Simulation summary

Compound, Space group, System, Functional, Remark, Result
C15 RbBi2, -, "Pb substitutional on Bi, substituted fraction x = 1/16", r2SCAN+rVV10, "doubtful: the k-mesh, or the interpolation on it, may be too coarse", density of states within about 0.4 eV of the Fermi level 0.294 states/eV per atom
CdHg2Se2Te, Cmc21, "(110) surface, 13.2 Å film", r2SCAN+D3(BJ)-ATM, -, theoretical band gap 0.9 eV
Pb2O3(001), P2_1/c, t_film = 14.4 Å, HSE06 hybrid DFT, -, theoretical smallest direct gap 2.189 eV
D024 TiPt3, -, "Cd substitutional on Pt (site 2 of 2), dopant: Cd, 2.78%", HSE06 hybrid DFT, -, density of states within about 0.4 eV of the Fermi level 0.297 states/eV per atom
MgAu2Bi(110), P4/mmm, t_film = 9.7 Å, HSE12s, -, density of states within about 0.2 eV of the Fermi level 0.276 states/eV per atom
Y4AlS3, Cmmm, -, MS0, -, density of states within about 0.4 eV of the Fermi level 0.333 states/eV per atom
W4Ir5Zn(110), P4/mmm, t_film = 7.8 Å, HSE06 hybrid DFT, doubtful: it includes the strain energy of another functional's geometry, surface energy 3.5 J/m2
TaSn3S2Se6, P3m1, "neutral Se vacancy (site 1 of 6), simulation box of 48 atoms", r2SCAN+D3(BJ), "doubtful: the average over energy may be far from the value at the Fermi level itself, and can even change the other way", density of states within about 0.4 eV of the Fermi level 0.145 states/eV per atom
Ga2AlN2P, Imm2, "neutral Al vacancy, 30-atom supercell, elemental reference states", DFT-LDA, doubtful: it includes the strain energy of another functional's geometry, defect formation energy 3.9 eV
Ti5TaN6(010), C2/m, t_film = 4.5 Å, GGA-PBEsol, -, surface energy 2.9 J/m2
Cu3In, P6_3/mmc, -, WC, -, density of states within about 0.4 eV of the Fermi level 0.313 states/eV per atom
Zr3Fe2Rh(110), P4/mmm, t_film = 9.0 Å, HSE06 hybrid DFT, -, theoretical band gap 0.0 eV